Simulation summary

When NH2 adsorbed on the clean Cu(100) surface (coverage 0.99 per nm², intact) is calculated with rev-vdW-DF2, the d_min(N_ads-Cu_surf) is 1.96 Å.